Simulation summary

TiSi2 [Cmcm], interstitial Br, Br takes a site of Si and pushes that atom out, under 1 bar of Br2, if no compound forms; RPBE on rescaled r²SCAN geometries (remark: not checked against measurements; the lowest interstitial has a host atom off its site, which may take a high barrier to reach); log₁₀ solubility of Br (Br/host atomic ratio) at 100 °C -102.9; log₁₀ solubility of Br (Br/host atomic ratio) at 400 °C -59.1; log₁₀ solubility of Br (Br/host atomic ratio) at 800 °C -38.8